Simulation summary

crystal  symmetry  system  functional  result
SrGa2  P6/mmm, No. 191  fixed CaGa2 cell  DFT-PBEsol  mean nearest-neighbour distance 2.727 angstrom; average distance from the Sr site to its 12 nearest neighbors 3.182 angstrom
InSb3Se2Te4  R3m  -  PBE+D3(BJ)  volume per atom 29 Å³ per atom